Q: What does revTPSS give for NaBa2Sr2B3N6 in Fmmm (on the lattice of NaSr2Pb2B3N6)?
A: The calculated minimum vertical band gap is 2.570 eV.